Simulation summary

Crystal, Case, Method, Remark, Result
GaN(0001) with 0.75 ML Cl (three per four top-layer Ga atoms), "one impact of a neutral 25 eV Ar atom, at normal incidence onto a 0 K slab, aimed 0.1 Å from the highest Ga, flight line 1.78 Å from Cl (height 1.8 Å above the top) and 1.85 Å from Cl (height 1.8 Å above the top)", r2SCAN molecular dynamics, "the total energy wasn't well conserved; one trajectory, not a mean", "kinetic energy of the atoms that stay (at the run's end, after 543 fs) 5.86 eV; gain in potential energy (at the run's end, after 543 fs) 9.49 eV; energy carried off by the damping that stands for the surrounding solid (at the run's end, after 543 fs) 7.37 eV"
amorphous SiO₂ (1.4 free OH nm⁻²), "one impact of a neutral 25 eV Kr atom, incident along the normal, aimed at a point 0.1 Å from the highest Si atom, on a line that passes 1.28 Å from O at the top and 1.96 Å from H 0.1 Å above the top, slab at 0 K", r2SCAN molecular dynamics, "the total energy wasn't well conserved; one trajectory, not a mean; a learned potential made the glass", "kinetic energy of the atoms that stay (at the run's end, after 405 fs) 6.78 eV; gain in potential energy (at the run's end, after 405 fs) 9.29 eV; energy carried off by the damping that stands for the surrounding solid (at the run's end, after 405 fs) 9.18 eV"
clean (111) surface of copper, "one impact of a neutral 25 eV Ar atom, perpendicular incidence, nominal impact point 0.1 Å from the topmost Cu, incidence axis 0.10 Å from Cu in the top layer and 1.36 Å from Cu 2.1 Å below that layer, T_s = 0 K", r2SCAN molecular dynamics, "one trajectory, not a mean", "kinetic energy of the atoms that stay (at the run's end, after 538 fs) 3.10 eV; gain in potential energy (at the run's end, after 538 fs) 5.75 eV; energy carried off by the damping that stands for the surrounding solid (at the run's end, after 538 fs) 13.07 eV"
rearranged form of amorphous Si3N4 with NH2 and NH, "one impact of a neutral 5 eV H atom, incident along the normal, aimed at a point 0.1 Å from the highest Si atom, on a line that passes 0.60 Å from H 0.7 Å above the top and 0.66 Å from N at the top, slab at 0 K", r2SCAN molecular dynamics, "one trajectory, not a mean; a learned potential made the glass", "kinetic energy of the atoms that stay (at the run's end, after 234 fs) 1.55 eV; gain in potential energy (at the run's end, after 234 fs) 1.87 eV; energy carried off by the damping that stands for the surrounding solid (at the run's end, after 234 fs) 0.24 eV"
clean amorphous Al₂O₃ surface, "one impact of a neutral 25 eV Ar atom, normal impact, 0.1 Å off the highest Al site, straight-line path 0.10 Å from an Al 0.5 Å beneath the top and 1.69 Å from an O at the top, slab temperature 0 K", r2SCAN molecular dynamics, "one trajectory, not a mean; a learned potential made the glass", "kinetic energy of the atoms that stay (at the run's end, after 195 fs) 9.90 eV; gain in potential energy (at the run's end, after 195 fs) 9.19 eV; energy carried off by the damping that stands for the surrounding solid (at the run's end, after 195 fs) 4.99 eV"
clean amorphous InGaZnO₄ surface, "one impact of a neutral 35 eV Ar atom, perpendicular impact, aimed 0.86 Å laterally from an O atom lying 2.0 Å beneath the top and 1.02 Å from a Zn atom 2.0 Å beneath the top, 0 K slab", r2SCAN molecular dynamics, "one trajectory, not a mean; a learned potential made the glass", "kinetic energy of the atoms that stay (at the run's end, after 296 fs) 11.52 eV; gain in potential energy (at the run's end, after 296 fs) 15.51 eV; energy carried off by the damping that stands for the surrounding solid (at the run's end, after 296 fs) 6.88 eV"
WSe₂ monolayer, "one impact of a neutral 35 eV Ar atom, at normal incidence, lateral offsets 0.51 Å from Se at the top and 1.48 Å from W 1.7 Å down from the top, surface at 0 K", r2SCAN molecular dynamics, "one trajectory, not a mean", "kinetic energy of the atoms that stay (at the run's end, after 702 fs) 7.25 eV; gain in potential energy (at the run's end, after 702 fs) 11.86 eV; energy carried off by the damping that stands for the surrounding solid (at the run's end, after 702 fs) 5.50 eV"
clean (110) surface of molybdenum, "one impact of a neutral 50 eV Ar atom, impacting along the normal, in-plane distances 0.87 Å from the uppermost Mo and 0.84 Å from an Mo 2.1 Å below the top, at 0 K", r2SCAN molecular dynamics, "one trajectory, not a mean", "kinetic energy of the atoms that stay (at the run's end, after 473 fs) 6.12 eV; gain in potential energy (at the run's end, after 473 fs) 12.38 eV; energy carried off by the damping that stands for the surrounding solid (at the run's end, after 473 fs) 23.57 eV"